DFT results

| Compound | Space group | System | Functional | Remark | Result | observed |
|---|---|---|---|---|---|---|
| NiSi2 (nickel disilicide) | #225 | (1 1 1) surface plane, 9.3 Å thick film | DFT (r2SCAN) | - | E_vac − E_F 4.6 eV | NiSi2 (Fm-3m): work function = 5.03 eV |
| ordered Hf0.5Zr0.5As2 | #31 | (1 0 0) surface plane, 3.6 Å thick film | DFT-PBE | doubtful: it includes the strain energy of another functional's geometry | surface formation energy 0.9 J/m2 | - |
| WGe2 (tungsten digermanide) | #139 | (0 0 1) surface plane, 12.4 Å thick film | rVV10 | - | density of states N(E) averaged over approximately E_F ± 0.2 eV 0.752 states/eV per atom | - |
| CaCN2 (calcium cyanamide) | #166 | (11-20) surface plane, 3.7 Å thick film | DFT (LDA) | - | E_vac − E_VBM 5.5 eV | - |
| ordered AlTe0.5Se0.5 | - | Sb incorporated on the Se sublattice (Sb_Se) in a sheet, 1/9 substitution | PBE0@PBE | doubtful | computed largest energy gap near the Fermi level 1.488 eV | - |
| Pt3PdSi2 | C222 | - | DFT (LDA) | - | density of states N(E) averaged over approximately E_F ± 0.4 eV 0.312 states/eV per atom | - |
| Al4Ni3 | #12 | - | DFT-PBEsol | - | lowest optical-branch frequency at the BZ center (negative for an imaginary mode) 148.2 cm-1 | - |
| BiSbTe3 | - | Pb incorporated on the Sb sublattice (Pb_Sb) in a sheet, 1/4 substitution | DFT (r2SCAN) | - | E_vac − E_F 5.3 eV | - |
| BiScO3 | #161 | La incorporated on the Sc sublattice (La_Sc), 1/6 substitution | DFT (r2SCAN) | - | a-axis lattice constant 5.847 Å; c lattice constant 14.62 Å; doped-site bond distance d_avg, averaged over the 6 nearest neighbours 2.386 Å; relative change in mean atomic volume 4.517 % | - |
| Sn3SiGe4 | P-43m | - | DFT (LDA) | - | density of states N(E) averaged over approximately E_F ± 0.4 eV 0.042 states/eV per atom | - |
| Se5S4 | #1 | - | DFT (LDA) | - | m_e* 0.20 mₑ | - |
| ordered SnGeTe2.25S0.75 | #1 | - | PBE0 | doubtful: it includes the strain energy of another functional's geometry | ΔE_mix vs. P21/c SnGeS3 and P21/c SnGeTe3 14.41 meV per atom | - |
| FePt2Ni5 | P4/mmm | Pd substituting for Ni (next to 8 Ni and 4 Pt), 10% Pd | DFT-PBEsol | - | density of states N(E) averaged over approximately E_F ± 0.4 eV 1.224 states/eV per atom; DOS spin polarization near E_F -38.73 %; total spin moment m_s of the cell 13.14 μB; maximum site-projected spin moment 2.913 μB | - |
| delta-tungsten mononitride | - | - | DFT-PBEsol | - | density of states N(E) averaged over approximately E_F ± 0.2 eV 0.501 states/eV per atom; average Fermi velocity 7.216 10⁵ m/s | - |
| HgTe (mercuric telluride) | #216 | (1 1 0) surface plane, 14.1 Å thick film | RPBE+D3(BJ) | doubtful: it includes the strain energy of another functional's geometry | surface formation energy 0.4 J/m2 | - |
| fluorite-type cobalt disilicide | - | Zn incorporated on the Co sublattice (Zn_Co), 1/8 substitution | DFT (r2SCAN) | - | ΔE_sub 2.1 eV | - |
| ordered YSc0.5Al0.5N2 | #160 | - | DFT-PBEsol | - | VRH shear modulus G 113.8 GPa; aggregate Young's modulus Y (VRH) 285.1 GPa; elastic stiffness constant C11 341.6 GPa; elastic stiffness constant C12 129.9 GPa; elastic stiffness constant C13 97.12 GPa | - |
| AlGaInAs3 | #44 | (0 1 0) surface plane, 8.2 Å thick film | PET-OMAD-S+D3(BJ) (machine-learned potential) | - | surface formation energy 0.9 J/m2 | - |
| ordered W0.5Mo0.5S2 | #59 | sheet, 2-layer | DFT (LDA) | - | E_vac − E_VBM 5.7 eV | - |
| ordered Ta0.75Nb0.25NO | #8 | - | SevenNet-0 (machine-learned potential) | - | VRH shear modulus G 53.01 GPa; aggregate Young's modulus Y (VRH) 146.1 GPa; isotropic Poisson ratio (VRH) 0.378 | - |
| rock-salt titanium mononitride | - | (1 1 0) surface plane, 10.5 Å thick film | WC | - | E_vac − E_F 3.0 eV | TiN (Fm-3m): work function = 4.7 eV |
| CdSb (cadmium antimonide) | #61 | (0 1 0) surface plane, 4.1 Å thick film | DFT (r2SCAN) | - | E_vac − E_VBM 4.6 eV | - |
| CoZnBr4 | - | sheet | DFT (r2SCAN) | - | electron affinity χ 5.3 eV | - |
| In3PAs2 | #156 | (11-20) surface plane, 8.5 Å thick film | optB88-vdW | - | electron affinity χ 4.3 eV | - |